Simulation summary

| compound | space group | case | method | remark | E − E(R-3c) [meV atom⁻¹] |
|---|---|---|---|---|---|
| LaNiO3 | Pm-3m | - | RPA@r²SCAN | - | 34.92 |
| tetragonal carbon dioxide | #136 | initial space group P42/mnm | r2SCAN | doubtful: it includes the strain energy of another functional's geometry | -1.27 |
| CSe2 | P-3m1 | - | HSE06 | doubtful: it includes the strain energy of another functional's geometry | 880.6 |
| monoclinic AgKCl3 | #15 | - | r2SCAN | - | 37.67 |
| cementite-type trinickel carbide | - | - | OFR2 | doubtful: it includes the strain energy of another functional's geometry | 23.67 |
| rhombohedral scandium sesquioxide | #148 | - | PBEsol | - | 51.81 |